Simulation summary

crystal  space group  method  remark  mixing energy relative to K<sub>3</sub>TeH and Cs<sub>3</sub>TeH in the Pm-3m structure [meV per atom]
ordered Cs<sub>2.5</sub>K<sub>0.5</sub>TeH  #139  PBE+D3(BJ)  doubtful: the cell and its end members may not have kept one structure  14.11